Computed values

DFT (r2SCAN) run on MnP-type platinum silicide(101) slab (remark: on (101), with the saddle 0.72 eV below the gas) finished: dissociative adsorption barrier of gas-phase H2S (r2SCAN) = 0.00 eV